{"formula": "monoclinic ZrO2", "sg": "P21/c", "case": "Co on Zr's site, charge +2, spin 5/2, about C1 symmetry, nucleus: Zr with 7 O at 2.02 to 2.28 Å, 3.93 Å from the atom with the most spin", "xc": "r2SCAN on HSE06 geometries", "remark": "hardly checked against measurements for such a metal; a lower, rearranged state exists; the ground state is unsure; the isotropic part lacks core polarization; in a test radical the isotropic part was over 25% off the all-electron value", "axial hyperfine parameter b of ⁹¹Zr (defined by A∥ = a + 2b) [MHz]": -0.15}